Calculated properties

ligand substitution [Zr(OH)2(H2O)6]²⁺ + C2H6O2 ⇄ [Zr(C2H5O2)(OH)(H2O)5]²⁺ + 2 H2O in aqueous medium, ligand, in any protonation state: ethylene glycol
functional: LC-ωPBE-D3(BJ)/SMD//B3LYP-D4 with no outer waters
remark: not checked against measurements, and ωB97M-V/SMD's mean absolute error on binding constants is 9.3 log units
logarithmic equilibrium constant log K at 25 °C: 2.3

the aqueous equilibrium [Hf(OH)4(H2O)2] + C5H2F6O2 ⇌ [Hf(C5HF6O2)(OH)3(H2O)] + 2 H2O, ligand, in any protonation state: hexafluoroacetylacetonate
functional: ωB97M-V/C-PCM//B3LYP-D4 with no outer waters
remark: not checked against measurements, and ωB97M-V/SMD's mean absolute error on binding constants is 9.3 log units
logarithmic equilibrium constant log K at 25 °C: 10.4

the aqueous equilibrium [Mo(OH)4(H2O)2] + C6H8O7 ⇌ [Mo(C6H6O7)(OH)2(H2O)] + 3 H2O, ligand, in any protonation state: citrate
functional: r2SCAN-D4/SMD//B3LYP-D4 with no outer waters
remark: not checked against measurements, and ωB97M-V/SMD's mean absolute error on binding constants is 9.3 log units
logarithmic equilibrium constant log K at 25 °C: 12.0

Pt(OH)4(H2O)2(aq) + H⁺ + HSO4⁻ = Pt(SO4)(OH)2(H2O)3(aq) + H2O, ligand, in any protonation state: sulfate
functional: PBE0-D3(BJ)/SMD//B3LYP-D4 with 12 explicit outer waters
remark: not checked against measurements, and ωB97M-V/SMD's mean absolute error on binding constants is 2.5 log units
logarithmic equilibrium constant log K at 25 °C: 4.4

the aqueous equilibrium [Zr(OH)2(H2O)6]²⁺ + C3H4O4 ⇌ [Zr(C3H3O4)(OH)(H2O)4]²⁺ + 3 H2O, ligand, in any protonation state: malonate
functional: ωB97M-V/SMD//B3LYP-D4 with 12 explicit outer waters
remark: not checked against measurements, and ωB97M-V/SMD's mean absolute error on binding constants is 2.5 log units
logarithmic equilibrium constant log K at 25 °C: 2.8
standard reaction free energy ΔG° at 25 °C: -16.0 kJ mol⁻¹

ligand substitution [Zr(OH)2(H2O)6]²⁺ + C2H4O2 ⇄ [Zr(C2H3O2)(OH)(H2O)5]²⁺ + 2 H2O in aqueous medium, ligand, in any protonation state: acetate
functional: PBE0-D3(BJ)/SMD//B3LYP-D4 with 12 explicit outer waters
remark: not checked against measurements, and ωB97M-V/SMD's mean absolute error on binding constants is 2.5 log units
logarithmic equilibrium constant log K at 25 °C: 4.6

reaction [Hf(OH)4(H2O)2] + C4H7NO4 ⇌ [Hf(C4H5NO4)(OH)2(H2O)3] + H2O in aqueous solution, ligand, in any protonation state: iminodiacetate
functional: PBE0-D3(BJ)/SMD//B3LYP-D4 with no outer waters
remark: not checked against measurements, and ωB97M-V/SMD's mean absolute error on binding constants is 9.3 log units
logarithmic equilibrium constant log K at 25 °C: 9.6

reaction [Sn(C2H4NO2)(OH)3(H2O)] + C2H5NO2 ⇌ [Sn(C2H4NO2)2(OH)2] + 2 H2O in aqueous solution, ligand, in any protonation state: glycinate
functional: ωB97M-V/SMD//B3LYP-D4 with 12 explicit outer waters plus a DLPNO-CCSD(T) correction found without them
remark: not checked against measurements, and ωB97M-V/SMD's mean absolute error on binding constants is 2.5 log units
logarithmic equilibrium constant log K at 25 °C: 0.6

aqueous-phase ligand substitution step [Hf(C2O4)(OH)4]²⁻ + C2H2O4 ⇄ [Hf(C2O4)2(OH)2(H2O)]²⁻ + H2O, ligand, in any protonation state: oxalate
functional: r2SCAN-D4/SMD//B3LYP-D4 with no outer waters
remark: not checked against measurements, and ωB97M-V/SMD's mean absolute error on binding constants is 9.3 log units
logarithmic equilibrium constant log K at 25 °C: 18.4

reaction [Zr(OH)4(H2O)2] + C4H7NO4 ⇌ [Zr(C4H5NO4)(OH)2(H2O)2] + 2 H2O in aqueous solution, ligand, in any protonation state: iminodiacetate
functional: PBE0-D3(BJ)/SMD//B3LYP-D4 with 12 explicit outer waters
remark: not checked against measurements, and ωB97M-V/SMD's mean absolute error on binding constants is 2.5 log units
logarithmic equilibrium constant log K at 25 °C: 10.6

reaction [TeO(OH)2(H2O)] + H4SiO4 ⇌ [Te(H3SiO4)(OH)3] + H2O in aqueous solution, ligand, in any protonation state: silicate
functional: DLPNO-CCSD(T)/CBS//B3LYP-D4 plus ωB97M-V/SMD solvation with no outer waters
remark: not checked against measurements, and ωB97M-V/SMD's mean absolute error on binding constants is 9.3 log units
logarithmic equilibrium constant log K at 25 °C: -0.8

exchange reaction C6H6O + [Ge(OH)5]⁻ ⇌ H2O + [Ge(C6H5O)(OH)4]⁻ in aq. solution, ligand, in any protonation state: phenolate
functional: r2SCAN-D4/SMD//B3LYP-D4 with 12 explicit outer waters
remark: not checked against measurements, and ωB97M-V/SMD's mean absolute error on binding constants is 2.5 log units
logarithmic equilibrium constant log K at 25 °C: 0.3